Q: What does revTPSS give for Cr3Fe3Sn2 (P-6m2)?
A: The net magnetic moment μ is 0.89 Bohr magnetons per atom.

Task: estimate the PBE result for tetragonal Mn2Sb (P4/nmm) (-2.4% biaxial strain in the (001) plane).
Answer: net magnetic moment μ 0.00 Bohr magnetons per atom
Measurements on unstrained Mn2Sb (P4/nmm) find a saturation moment per atom of 0.627 μB (0 K, absolute saturation).

Task: estimate the PBEsol result for Sr2MgOsO6 (Fm-3m) (+6.75% shear strain between [110] and [001]).
Answer: net magnetic moment μ 0.17 Bohr magnetons per atom

Task: estimate the MS2 result for TiTaCr2N4 (P2/m) (at 2.5 GPa) (remark: doubtful).
Answer: net magnetic moment μ 0.42 Bohr magnetons per atom

Q: What does PBEsol give for corundum V2O3 (R-3c) (+2.4% uniaxial strain along [0001], other dimensions held)?
A: The net magnetic moment μ is 0.44 Bohr magnetons per atom.

Task: estimate the PBE result for spinel ZnMn2O4.
Answer: net magnetic moment μ 0.00 Bohr magnetons per atom

Q: What does PBEsol give for AuNi2 (I4/mmm) (spins alternating (100) planes)?
A: The net magnetic moment μ is 0.00 Bohr magnetons per atom.

Q: What does revPBE give for CuIn2SnO6 (P-6m2)?
A: The net magnetic moment μ is 0.09 Bohr magnetons per atom.

Task: estimate the HSE03 result for ordered VS0.5Se1.5 (P3m1) (on the lattice of W2SSe3).
Answer: net magnetic moment μ 0.33 Bohr magnetons per atom

Task: estimate the PBE+U result for LiAgMnF6 (P-3).
Answer: net magnetic moment μ 0.33 Bohr magnetons per atom

Task: estimate the LDA result for MnAl4 (Im-3m) (on the lattice of MnGa4).
Answer: net magnetic moment μ 0.00 Bohr magnetons per atom

Task: estimate the PBE+U result for RbKMn2F8 (C2/m).
Answer: net magnetic moment μ 0.33 Bohr magnetons per atom

Q: What does r2SCAN give for Fe3Pt4Ni5 (Pmmm) (+2.4% uniaxial strain along [001])?
A: The net magnetic moment μ is 1.28 Bohr magnetons per atom.

Q: What does vdW-DF-cx give for FePtPdNi (R3m) (+2% biaxial strain in the (10-10) plane)?
A: The net magnetic moment μ is 0.99 Bohr magnetons per atom.

Q: What does PBE give for VWO4 (Cmmm) (on the lattice of NbWO4)?
A: The net magnetic moment μ is 0.35 Bohr magnetons per atom.

Q: What does PBE give for Co2NiSn2S2 (C2/m) (-0.75% biaxial strain in the (001) plane)?
A: The net magnetic moment μ is 0.21 Bohr magnetons per atom.